Calculated properties

## ordered Ta₀.₆Nb₀.₄C (R3̄m, no. 166)
PBEsol results
density of states within about 0.2 eV of the Fermi level: 0.336 states/eV per atom

## GaIn₂Se₂S₂ (P3m1, no. 156)
optB88-vdW results
density of states within about 0.2 eV of the Fermi level: 0.432 states/eV per atom

## Au₅Ag₂ intermetallic (R3̄m, no. 166), (0001) in-plane biaxial strain of +1.5%
PBE results
density of states within about 0.2 eV of the Fermi level: 0.290 states/eV per atom
energy relative to the unstrained cell: 4.559 meV/atom
mean in-plane stress, positive in tension: 2.461 GPa

## Mg₆GaSb (magnesium gallium antimonide) (P6̄m2, no. 187)
r2SCAN+SOC results
density of states within about 0.2 eV of the Fermi level: 0.387 states/eV per atom

## LaGa₂ intermetallic (P6/mmm, no. 191), (0001) in-plane biaxial strain of -0.5%
PBEsol results
density of states within about 0.2 eV of the Fermi level: 0.560 states/eV per atom
mean Fermi velocity: 4.569 10⁵ m/s
energy relative to the unstrained cell: 0.710 meV/atom
mean in-plane stress, positive in tension: -0.917 GPa

## GeSb₂Se₄ (R3̄m, no. 166)
LDA results
remark: doubtful
density of states within about 0.2 eV of the Fermi level: 0.286 states/eV per atom

## Re₂AuGa intermetallic (P4/mmm, no. 123)
PBE results
density of states within about 0.2 eV of the Fermi level: 0.775 states/eV per atom
mean Fermi velocity: 4.586 10⁵ m/s

## B2 FeCo (Pm3̄m, no. 221)
PBE results
density of states within about 0.2 eV of the Fermi level: 0.719 states/eV per atom
spin polarisation near the Fermi level: -61.61 %
largest spin moment on one atom: 2.770 μB
experimental value: ordered moment 2.9 μB (for Fe)

## PtPdNi₂ intermetallic (C2/m, no. 12), -1% uniaxial strain parallel to [100]
BLYP results
density of states within about 0.2 eV of the Fermi level: 1.542 states/eV per atom
mean Fermi velocity: 2.386 10⁵ m/s
spin polarisation near the Fermi level: -74.84 %
largest spin moment on one atom: 0.822 μB
energy relative to the unstrained cell: 0.811 meV/atom
uniaxial stress, positive in tension: -2.007 GPa

## As (Cmce, no. 64)
vdW-DF-cx results
density of states within about 0.2 eV of the Fermi level: 0.048 states/eV per atom

## TaWSe4, sheet
r2SCAN results
density of states within about 0.2 eV of the Fermi level: 0.440 states/eV per atom

## rock-salt InN (Fm-3m)
PBE results
density of states within about 0.2 eV of the Fermi level: 0.009 states/eV per atom

## Pr₂CuS₄ (praseodymium copper sulfide) (I4/mmm, no. 139), at 3 GPa
PBEsol results
density of states within about 0.2 eV of the Fermi level: 2.362 states/eV per atom
spin polarisation near the Fermi level: 95.57 %
largest spin moment on one atom: 1.880 μB

## ZrCrN₂ (zirconium chromium nitride) (P3̄m1, no. 164)
r2SCAN results
remark: not the ground state
density of states within about 0.2 eV of the Fermi level: 0.245 states/eV per atom
spin polarisation near the Fermi level: 21.53 %
largest spin moment on one atom: 2.288 μB

## HfSi₂ (hafnium silicide) (Fddd, no. 70)
AM05 results
density of states within about 0.2 eV of the Fermi level: 0.300 states/eV per atom
shear modulus (Hill average): 113.9 GPa
Young's modulus (Hill average): 273.3 GPa
Poisson's ratio (Hill average): 0.200
longitudinal speed of sound in a polycrystal: 6.045 km/s
transverse speed of sound in a polycrystal: 3.701 km/s

## MoTaSe₂Te₂ (P6̄m2, no. 187), uniaxial [11̄00] strain of +2.4%, laterally clamped
rev-vdW-DF2 results
density of states within about 0.2 eV of the Fermi level: 0.572 states/eV per atom
energy relative to the unstrained cell: 5.465 meV/atom
uniaxial stress, positive in tension: 3.107 GPa

## Cd₂SnCuO₄ (cadmium tin copper oxide) (P4mm, no. 99)
PBE results
density of states within about 0.2 eV of the Fermi level: 0.150 states/eV per atom

## CsCuCl₃ (cesium copper chloride) (P6₃/mmc, no. 194)
r2SCAN results
density of states within about 0.2 eV of the Fermi level: 1.080 states/eV per atom

## cubic perovskite BaMoO3 (Pm-3m), -2% biaxial strain in the (110) plane
AM05 results
remark: doubtful: the k-mesh, or the interpolation on it, may be too coarse
density of states within about 0.2 eV of the Fermi level: 0.358 states/eV per atom

## gamma'-MoC (P6₃/mmc, no. 194)
LAK results
density of states within about 0.2 eV of the Fermi level: 0.312 states/eV per atom

## α-Sn (Fd-3m)
vdW-DF-cx results
density of states within about 0.2 eV of the Fermi level: 0.071 states/eV per atom
shear modulus (Hill average): 20.88 GPa
Young's modulus (Hill average): 53.55 GPa
elastic constant C11: 60.38 GPa
elastic constant C12: 31.42 GPa
elastic constant C44: 26.68 GPa
experimental value: C11 69 GPa (gray tin, 300 K), C12 29.3 GPa (gray tin, 300 K), C44 36.2 GPa (semiconducting form); Sn (I41/amd): shear modulus 20 GPa; Sn (β, I41/amd): Young's modulus 54 GPa

## WMoN2 (Pmm2), +4.5% shear strain between [001] and [100]
r2SCAN results
density of states within about 0.2 eV of the Fermi level: 0.509 states/eV per atom

## LiZnAuSn intermetallic (F4̄3m, no. 216)
WC results
density of states within about 0.2 eV of the Fermi level: 0.248 states/eV per atom
mean Fermi velocity: 10.44 10⁵ m/s

## ordered GaP₀.₅Sb₀.₅ (R3m, no. 160), (0001) in-plane biaxial strain of +1%
PBE results
density of states within about 0.2 eV of the Fermi level: 0.052 states/eV per atom
energy relative to the unstrained cell: 1.760 meV/atom
mean in-plane stress, positive in tension: 1.210 GPa

## BaSnN₃ (barium tin nitride) (Pm3̄m, no. 221), at 6 GPa
LDA results
density of states within about 0.2 eV of the Fermi level: 0.980 states/eV per atom

## D023 Al₃Hf, (110) in-plane biaxial strain of +2%
LDA (VWN) results
density of states within about 0.2 eV of the Fermi level: 0.281 states/eV per atom

## TiReSe₄ (titanium rhenium selenide) (P6̄m2, no. 187), at 2 GPa
MS2 results
density of states within about 0.2 eV of the Fermi level: 0.664 states/eV per atom
spin polarisation near the Fermi level: 10.69 %
largest spin moment on one atom: 0.316 μB

## HfZrWSe₆ (hafnium zirconium tungsten selenide) (P3m1, no. 156)
revPBE results
density of states within about 0.2 eV of the Fermi level: 0.254 states/eV per atom

## SrSn₂Si₂ (strontium tin silicide) (P3̄m1, no. 164), +0.75% uniaxial strain parallel to [0001]
PBE results
remark: doubtful
density of states within about 0.2 eV of the Fermi level: 0.270 states/eV per atom

## MoMnB₈ (molybdenum manganese boride) (P2/m, no. 10)
WC results
density of states within about 0.2 eV of the Fermi level: 0.146 states/eV per atom
spin polarisation near the Fermi level: 17.95 %
largest spin moment on one atom: 0.642 μB

## BaYAs (I4/mmm), +2% biaxial strain in the (110) plane, other dimensions held
rSCAN results
density of states within about 0.2 eV of the Fermi level: 0.927 states/eV per atom

## MoN (molybdenum nitride) (P6₃/mmc, no. 194)
r2SCAN results
density of states within about 0.2 eV of the Fermi level: 0.349 states/eV per atom